Simulation summary

| formula | symmetry | system | theory | result |
|---|---|---|---|---|
| Mn2CuGa | F-43m | - | PET-OMat-S (machine-learned potential) | lowest optical phonon at the zone centre (negative if imaginary) 158.3 cm⁻¹ |
| LaFe4Al8 | I4/mmm | -0.75% biaxial strain in the (001) plane | GGA-PBEsol | volume 14.5 Å³ per atom |